Calculated properties

- CoNiPdSi6 [Imm2], -1.6% strain applied along the [010] axis: MACE-MPA-0 (machine-learned potential) strain energy 0.897 meV per atom, uniaxial stress σ (positive in tension) -1.225 GPa